formula, symmetry, system, functional, remark, result
peroxide defect formed by hole self-trapping (charge state +2) in amorphous In-Ga-Zn-O (In:Ga:Zn = 1:3:6), -, "on atoms near (within a few Å of) an O site of the highest valence state, which started with Zn bonds of 1.95, 1.96, 2.04 and 2.06 Å", DD-PBE0, "a learned potential made the glass; not checked against measurements, and a related check on crystals missed; one site in one model", transition level ε(0/+2) measured down from the CBM 2.64 eV; transition level ε(0/+2) measured from the VBM 1.05 eV
gaseous AlH2(MeCp), -, "p = 10 Pa, p(N2) = 100 Pa", unimolecular rate theory on ωB97M(2)//PBE0-D3(BJ), the same calculation in ωB97M-V missed its lab check on main-group rates, log10 of the upper limit to the total single-step unimolecular decomposition rate in s⁻¹ at 100 °C -14.9; log10 of the upper limit to the total single-step unimolecular decomposition rate in s⁻¹ at 200 °C -9.0; log10 of the upper limit to the total single-step unimolecular decomposition rate in s⁻¹ at 300 °C -5.1; log10 of the upper limit to the total single-step unimolecular decomposition rate in s⁻¹ at 400 °C -2.4; lower-limit temperature for total one-step unimolecular decomposition at 0.01 s⁻¹ 415 °C
monoanion [Sn(OH)5(H2O)]⁻ in water solution, -, "octahedral, spin multiplicity 1", B3LYP-D4/C-PCM with no outer waters, -, harmonic wavenumber of the highest-frequency mode 3821 cm^-1
a-In-Ga-O (cation ratio In:Ga = 1:2), -, "O atom (bonded to 1 In and 2 Ga; 3.76 Å from the defect) at an O vacancy holding two H (charge +2; as one H on metal and a hydroxyl; the missing O was bonded to 4 Ga; nearest metals Ga at 1.8 Å, Ga at 2.0 Å, Ga at 2.2 Å, Ga at 2.2 Å and Ga at 3.3 Å)", LAK on r2SCAN geometries, such values missed their lab check; a learned potential made the glass, ¹⁷O quadrupole coupling constant (C_Q) 4.84 MHz
monoclinic HfO2, No. 14, "Co_Hf defect, total magnetic moment 5 μB for q = 0 and 4 μB for q = -1", DD-r2SCAN, the same atoms are lower as another defect; from an extrapolated curve; such values missed their lab check, "Franck–Condon energy EFC in final charge state 0, from the ground-state geometry of initial charge state -1 1.23 eV; Huang–Rhys S of the final charge state 0 after a vertical transition at the geometry of charge state -1 38"
F substituting for one Ti atom at a depth of 3.1 Å in Si/Ti-terminated TiSi(210), -, "axes b < c < a, F relaxes off the site", RPBE on rescaled rev-vdW-DF2 geometries, the same calculation in rev-vdW-DF2 missed its lab check on pure metals, "formation energy of substitutional F on the Ti site relative to HF(g) − 1/2 H2(g) and Ti(s) 3.65 eV; impurity segregation energy, E(this site) − E(same site type 5.1 Å deep) -0.61 eV"
Ti_6 cluster supported on a WSe2 monolayer, -, before reaction with the surface, r2SCAN+rVV10, this method missed its lab check; rests on an intact structure that is metastable against reacting with the surface; the program warned about an electronic state; the flat form isn't level, energy of the heaped or upright form less the flat-lying form -1.31 eV
first intermediate in the aqueous cleavage of the Si-N bond of Si(NH2)2F-NHSiH3 (a cluster model of silicon nitride) by two HF, -, "3 further explicit waters, etchant at 1 mol/L, its parts already together, associative path; at this point: adduct", ωB97M-V/SMD//B3LYP-D4, -, Wiberg index of the scissile Si–N bond to the leaving group 0.80; q_IAO(central Si) 1.86 e; IAO charge on the leaving N -1.18 e
amorphous InGaZnO4 of low density (4.75 g/cm³), -, "Ga atom (bonded to 4 O; 3.69 Å from the defect) at an O vacancy holding two H (charge 0; as two H on metals; the missing O was bonded to 2 In and 1 Zn; nearest metals In at 2.1 Å, In at 2.5 Å, Zn at 2.5 Å, Zn at 2.6 Å and Zn at 3.7 Å)", LAK on r2SCAN geometries, such values missed their lab check; a learned potential made the glass, ⁷¹Ga quadrupolar coupling constant C_Q 10.0 MHz
"SiH4 on F-terminated wurtzite ZnO(10-10), 11.9 F per nm²", -, "undissociated, 0.75 molecules/nm²", ωB97M-V//r2SCAN+rVV10, "not checked against measurements; the surface is metastable, as it has a lower form", "electronic adsorption energy ΔE_ads, exothermic negative -0.33 eV"
a-TiO2 with an OH site density of 4.1 sites/nm², -, "reaction HfCl4 → HfCl3* + Cl*, 1.46 nm² surface unit cell", optB88-vdW//r2SCAN+rVV10, r2SCAN+rVV10 missed its lab check on barriers; one patch of a glass that a learned potential made, activation energy from the adsorbed state 0.63 eV; saddle-point energy relative to the isolated reactants -1.33 eV
gaseous Zn(OH)(iPr-amd), -, "name: (N,N'-diisopropylacetamidinato)(hydroxo)zinc", ωB97X-D3(BJ), -, distance between the zinc and oxygen atoms 1.805 Å; center-to-ligand Zn-N separation 2.019 Å; angle subtended at Zn by two N atoms 66 degrees; smallest ∠(N–Zn–O) 143 degrees; largest N–Zn–O bond angle 151 degrees
TiSi2, No. 63, "Ni_Si defect, 4c silicon site, first neighbor another silicon atom 2.38 Å away", GGA-PBEsol, not checked against measurements, "formation energy relative to the most stable Ni site in the extreme Ti-rich limit, where a native defect has zero formation energy 0.59 eV; formation energy relative to the most stable Ni site in the extreme Si-rich limit, where a native defect has zero formation energy 0.96 eV; ΔEf relative to the most stable Ni site (midpoint chemical potentials) 0.59 eV"
a-SiO2 surface covered with fluorine at 4.1 atoms/nm², -, "reaction F* + MoCl5 → Cl* + MoFCl4, at a gas pressure of 10 Pa, in a 1.45 nm² simulation cell", transition-state theory on optB88-vdW//r2SCAN+rVV10, r2SCAN+rVV10 missed its lab check on sticking probabilities; one patch of a glass that a learned potential made; the slab has a lower form, "Arrhenius activation energy Ea with the adsorbed state as initial state, T = 250 °C 1.20 eV; decadic logarithm of the rate coefficient in s⁻¹ for reaction out of the adsorbed state at 250 °C 0.4; decadic logarithm of the reverse reaction rate constant, k in s⁻¹, at 250 °C 7.9; log10 of the reactive sticking probability at 250 °C -9.8"
gas-phase ion-pair formation e⁻ + GaMe(NH3) → Ga(NH3)⁺ + CH3⁻ + e⁻, -, -, ωB97M-V//ωB97X-D3(BJ), not checked against measurements, 0 K thermochemical threshold energy 7.52 eV
HfZrO4, No. 7, "Cu_Hf defect, total magnetic moment 4 μB for q = +1 and 3 μB for q = 0", r²SCAN, one charge is never the lowest (negative U); the same atoms are lower as another defect; the spin is unsure; one charge would lose its carrier to a band; such values missed their lab check, "effective phonon energy ħΩ in charge state +1, along the +1/0 configuration coordinate 20 meV; Franck–Condon energy EFC in final charge state 0, from the ground-state geometry of initial charge state +1 0.62 eV; Huang–Rhys S of the final charge state 0 after a vertical transition at the geometry of charge state +1 16; effective phonon energy ħΩ in charge state 0, along the +1/0 configuration coordinate 27 meV; free-to-bound emission linewidth at 0 K (electron capture in charge state +1) 0.43 eV"
"interstitial C near the interface of SiO2 with the polar 4H-SiC faces, (0001) and (000-1)", -, "0.9 Å into the amorphous SiO2 from interface 1, the Si face, (0001), of 4H-SiC against SiO2, bonded to 1 C + 1 O + 1 Si at charge +2, bonded to 1 C + 2 Si at charge -2", HSE, one site in one model; the defect moves or rebonds away from this site; this method missed its lab check, "Fermi contact coupling of 29Si at the atom carrying the most spin, charge state -1 -594.4 MHz"
clean Ru(0001), -, "Cl atom (bonded to 3 Ru of the surface; one of 2 alike) of the adsorbed product of the step WCl4* → WCl3* + Cl* (earlier: WCl5 dissociates at its bond to Cl), adsorption density 0.99 nm⁻²", RPBE ΔSCF on r2SCAN+rVV10 geometries, "its lab check passed, but had no case like this; the product may have lower forms", Fermi-referenced Cl 2p3/2 XPS binding energy calibrated to a single measured peak 198.92 eV
decomposition of surface-bound BHCl2 to surface-bound BCl2 and hydrogen adatom on Cu(111), -, -, RPBE//rev-vdW-DF2, not checked against measurements, "reaction energy relative to isolated adsorbed species, without coadsorbate interactions 0.19 eV"
regular near-interface Si–Si bond in SiO2/Si(001) model 3, -, "1.6 Å into the Si from interface 1, total charge 0, reaction: Si-Si + HF → Si-F + H-Si", HSE, one path at one site in one model; an end point may not be fully relaxed; not checked against measurements, energy of the initial state with respect to the neutral site plus free HF 0.01 eV; ETS relative to neutral site + HF(g) 1.91 eV; ΔEFS vs. neutral site + HF(g) -0.13 eV
RuCpEt(CO)2 adsorbed on bare TiN(100), -, "undissociated, 0.86 molecules/nm²", r2SCAN+rVV10, -, "substrate deformation energy E_def,sub 1.60 eV; E_def(adsorbate) 1.62 eV; interaction energy between the deformed adsorbate and the deformed surface -4.98 eV; non-local van der Waals contribution to the adsorption energy -0.74 eV"
clean (100) surface of silicon with p(2×2) ordering of buckled dimers, -, "surface Si atom (bonded to 3 Si, and to S of the adsorbate; 0.2 Å below the adsorbate-free surface's top heavy atom) beside reacted H2S (split into SH (on Si) and H (on Si)), adsorption density 0.85 nm⁻²", PBEsol ΔSCF on r2SCAN+rVV10 geometries, "its lab check passed, but had no case like this; other products may be lower", "Si 2p3/2 binding energy (referenced to the vacuum level of the adsorbate-free surface, calibrated to one measured line) 104.64 eV; binding energy offset of the silicon 2p3/2 photoemission peak from the substrate's own peak 0.30 eV"
Y–O bond cleavage in YCl2(H2O)-OY(OH)2(H2O) (a cluster model of Y2O3) by HF in aqueous solution, -, "3 extra explicit H2O, [etchant] = 1 M, incoming ligand coordinates to the metal first", r2SCAN-D4/SMD//B3LYP-D4, "this method missed its lab check; includes the metal's uptake of water; the metal may hold too few waters; forms with a further bridge, which can be much lower, were left out", "reactant-complex free energy at 25 °C, referenced to the free reactants -110.4 kJ/mol; G(TS1) − G(separated reactants) for Y–F formation at 25 °C -90.1 kJ/mol; ΔG(INT1) at 25 °C relative to separated reactants (scissile bond intact, incoming non-water ligand coordinated to the metal) -128.1 kJ/mol; free energy of the second transition state (2 hydrogen transfers) with respect to the isolated reactants at 25 °C -99.7 kJ/mol; ΔG(IM2) relative to isolated reactants (bond unbroken, new metal-bound group other than H₂O, T = 25 °C) -93.0 kJ/mol; ΔG‡ for Y-O bond cleavage via TS3 measured from the separated reactants at 25 °C -89.5 kJ/mol"
unsupported 8-cation-layer (011) slab cleaved from ferroelectric o-ZrO2 (Pca21), -, "polar axis [001], coverage of 3 H2O per 38 Å² on each face, with 1 H⁺ per 38 Å² shifted from the positive face to the negative face", r2SCAN+rVV10, not checked against measurements, longitudinal surface stress along the 5.27 Å edge of the surface cell (negative if compressive) -0.42 N/m; diagonal component of the surface stress tensor perpendicular to the 5.27 Å lattice vector (tension taken as positive) 1.08 N/m; absolute in-plane shear surface stress parallel to the 5.27 Å cell edge 0.04 N/m
gaseous Rh(PH3)⁺, -, "triplet, cation of: (phosphine)rhodium", B2GP-PLYP-D3(BJ)//ωB97X-D3(BJ), "the singlet is spin-contaminated, so the true gap is probably about twice this", electronic energy of the singlet state with respect to the triplet state 0.33 eV
Ge, Fd-3m, "recoiling Ge atom, bonded to 4 Ge, 144-atom cell at 0 K, kicked about 3° off [111], 3° from pointing at a bonded neighbour, on a line that passes 0.1 Å from the Ge atom 2.5 Å ahead, one trajectory after a recoil of 11.9 eV", r2SCAN molecular dynamics, -, "number of Ge lattice sites left unoccupied 1; total number of atoms left in interstitial, off-lattice or antisite positions 1; number of replacement atoms (excluding antisites) 0.00; final PKA distance d_final from its starting site 0.4 Å"
the aqueous cleavage of the Si-H bond of Si(GeH3)2F-H (a cluster model of SiGe) by OH⁻, -, "3 further explicit waters, etchant at 1 mol/L, associative path", ωB97M-V/SMD//B3LYP-D4, this method missed its lab check; the change with temperature is unreliable, "free energy of activation ΔG_act (80 °C, max. rise from reactants or any prior minimum) 63.4 kJ/mol; log10 of the pseudo-first-order Eyring rate constant per bond in s⁻¹ at 80 °C and 1 mol/L etchant 3.5"
"F⁻ formation from gaseous GeF3(OH) by electron-induced ion-pair dissociation, leaving GeF2(OH)⁺", -, -, ωB97M-V//ωB97X-D3(BJ), not checked against measurements, 0 K thermochemical threshold energy 11.17 eV
the gas-phase dissociative ionization e⁻ + RhH(PF3)4 → Rh(PF3)4 + H⁺ + 2 e⁻, -, -, PBE0-D3(BJ)//ωB97X-D3(BJ), not checked against measurements, 0 K thermochemical threshold energy 16.73 eV
the gas-phase dissociative ionization e⁻ + SnBrI3 → SnI3⁺ + Br + 2 e⁻, -, -, CCSD(T)//ωB97X-D3(BJ), not checked against measurements, 0 K thermochemical threshold energy 10.51 eV
an isolated pair of neutral In and Ta atoms, -, "lowest electronic state found, relative to the separate atoms", scalar-relativistic ωB97M-V, not checked against measurements, energy relative to the separated atoms at R = 0.9 Å 428.0 eV; energy relative to the separated atoms at R = 1 Å 268.7 eV
nickel–lanthanum neutral-atom pair in isolation, -, "head-on impact, CM-frame energies, lowest electronic state obtained", scalar-relativistic Hartree-Fock, not checked against measurements, r_min(E = 10 eV) 1.642 Å; r_min(E = 30 eV) 1.349 Å; r_min(E = 100 eV) 1.082 Å; r_min(E = 300 eV) 0.864 Å; r_min(E = 1000 eV) 0.636 Å; r_min(E = 3000 eV) 0.4559 Å